First-principles data

crystal; symmetry; system; theory; remark; result
Mn3N; No. 63; (010) surface plane, slab: large; r2SCAN; -; "E_ads(C) from r2SCAN 1.68 eV; E_ads(O) from r2SCAN -1.09 eV; difference in adsorption energies (C minus O) at the r²SCAN level 2.77 eV"
Mn3B; No. 63; (010) surface plane, slab: large; r2SCAN; -; "E_ads(C) from r2SCAN 1.32 eV; E_ads(O) from r2SCAN -1.32 eV; difference in adsorption energies (C minus O) at the r²SCAN level 2.64 eV"
Co2GaGe2; No. 164; slab: large; r2SCAN; +2.98 eV on another face; E_ads(C) from r2SCAN 3.25 eV
NiZnSb; No. 216; (111) surface plane; r2SCAN; -; "E_ads(C) from r2SCAN 3.85 eV; adsorption energy of CH3 calculated with the r²SCAN functional 0.37 eV; r2SCAN adsorption energy of C relative to that of CH3 3.48 eV"